ordered Ga0.75Al0.25P0.75As0.25 [#8]
functional: PBE+D3(BJ)
hole mass (harmonic mean over directions): 0.210 m_e